Computed values

Tm2InTe (R-3m), (10-17) surface
functional: r²SCAN
surface energy: 0.9 J/m²

B₃Nb₂(151) surface (No. 63)
functional: r²SCAN
surface energy: 2.7 J/m²

BaZrGe3O9 (P-6c2), (10-10) surface
functional: r²SCAN
remark: may be polar
surface energy: 1.3 J/m²

Zr2O (P312), (11-22) surface
functional: GGA-PBEsol
surface energy: 1.8 J/m²

CaTi2SnO6 (Amm2), (011) surface
functional: r²SCAN
remark: may be polar
surface energy: 1.1 J/m²

CdGa₂O₆Sn(101̄4) surface (No. 146)
functional: r²SCAN
surface energy: 1.1 J/m²

Dy₂Ir₂Li(211) surface (No. 71)
functional: r²SCAN
surface energy: 1.4 J/m²

DyP₂Rh₂(100) surface (No. 129)
functional: r²SCAN
surface energy: 1.1 J/m²